Simulation summary

[HSE06] Mg3BN3 (P4/mmm, tetragonal), under 16 GPa pressure: calculated E_g^dir = 1.494 eV
[PBE0] Cd3ZnS3Te (P3m1, trigonal), biaxially strained by +1.5% in the (0001) plane: calculated E_g^dir = 1.356 eV